DFT results

With PET-OMAD-S (machine-learned potential), we obtain for ordered Sn₀.₆Si₀.₃Ge₀.₁ in Cm an energy of formation of 0.1 eV per atom.
With DFT-LDA, we obtain for HfTi₂PtAu₂Al₃ in Amm2 (remark: doubtful: it includes the strain energy of another functional's geometry) an energy of formation of -0.7 eV per atom.
With PET-MAD-S 1.6 (machine-learned potential), we obtain for Hf4InC2As in P-6m2 an energy of formation of -1.0 eV per atom.
Calculations on Ag₃Al₂GaS₆ in P31m with vdW-DF3-opt2 yield an energy of formation of -0.7 eV per atom.
With DFT (PBEsol), we obtain for Nb2NiAl3 in P63/mmc an energy of formation of -0.5 eV per atom.
With WC, we obtain for PbTi₂O₅ in Pmmn (remark: doubtful: it includes the strain energy of another functional's geometry) an energy of formation of -2.7 eV per atom.
Calculations on Pd5Au in Cmmm with hybrid DFT (HSE06) (remark: doubtful: it includes the strain energy of another functional's geometry) yield an energy of formation of 0.0 eV per atom.
Calculations on Sc2W2C3 in C2/m with WC (remark: doubtful: it includes the strain energy of another functional's geometry) yield an energy of formation of -0.5 eV per atom.
Calculations on Ti₄AlC₂S in P6̄m2 with GAM (remark: doubtful: it includes the strain energy of another functional's geometry) yield an energy of formation of -0.5 eV per atom.
Calculations on Ti5In4Ga in P4/mmm with r2SCAN+D3(BJ)-ATM yield an energy of formation of -0.3 eV per atom.
With DFT (PBEsol), we obtain for Ac₂S₂Te in P3̄m1 an energy of formation of -2.1 eV per atom.
Calculations on Pt₂ZnSi₂ in C2/m with N12 (remark: doubtful: it includes the strain energy of another functional's geometry) yield an energy of formation of -0.5 eV per atom.
Calculations on BaTiNiAs₂ in I4̄m2 with DFT (r2SCAN) yield an energy of formation of -1.1 eV per atom.
With PET-OMAD-S (machine-learned potential), we obtain for CuGeSiP₃ in Cm an energy of formation of -0.2 eV per atom.
With GAM, we obtain for TaMo₃Rh₂Co₂ in Fmm2 an energy of formation of 0.0 eV per atom.
Calculations on TiNbCo₂Pt₂Al₂ in C222 with DFT-LDA (remark: doubtful: it includes the strain energy of another functional's geometry) yield an energy of formation of -0.6 eV per atom.